tetragonal Nb-Al-Co compound Nb2Al3Co3 [P-4m2]
functional: DFT-PBEsol
enthalpy of formation: -0.21 eV atom⁻¹

TiSi3O8 [Pmm2]
functional: DFT-r2SCAN
calculated Eg^dir: 2.125 eV

trigonal PbSi5C3Ge3 [P3m1], +1.5% [1-100] uniaxial strain
functional: DFT-PBEsol
average Poisson strain: -0.332 %

hexagonal ReB2, -1% [1-100] uniaxial strain
functional: PBEsol+SOC
density of states within about 0.2 eV of the Fermi energy: 0.221 states/eV per atom

Fe2Co3Pt [Cmmm]
functional: PET-OMat-S (machine-learned potential)
min. optical phonon freq. at Γ (imag. as negative): -52.28 cm-1

hexagonal nickel antimonide (Ni3Sb) [P63/mmc], (0001) biaxial strain, ε = +1.5%
functional: PBEsol+SOC
calculated electronic band gap: 0.00 eV

tetragonal Sc-Pd-Al compound Sc2Pd3Al3 [P-4m2], (001)-plane biaxial strain: +2.25%, cell clamped out of plane
functional: DFT-PBEsol
average nearest-neighbor distance: 2.831 Å
minimum first-shell distance around Sc: 2.830 Å
d_max from Sc to its first coordination shell: 2.945 Å

orthorhombic aluminum gallium oxide (AlGaO3) [Pnma]
functional: DFT-PBE
calculated density: 4.987 g/cm3
average nearest-neighbor distance: 1.845 Å
lattice constant a: 4.965 Å
b: 7.848 Å
c lattice constant: 4.946 Å
mean distance between the aluminum site and the 6 closest atoms: 2.121 Å